formula & case & method & remark & difference in average electron barrier height of the two interfaces (polarization up minus down) [eV] & energy difference between polarization states (up minus down) [J/m2] \\
\hline
a shorted capacitor of wurtzite Al0.67Sc0.33N (0001) between Ti-ended TiN(111) electrodes & 8 cation planes thick, ordered alloy with zigzag chains of the rarer cation, rock-salt TiN strained to fit the film, abrupt single-domain model, with 1/3 N removed and 1/3 O added for each outermost cation at its top interface & RPBE on r²SCAN+rVV10 geometries & not checked against measurements; the electrode is strained by up to 5.6% & -0.35 & -0.60 \\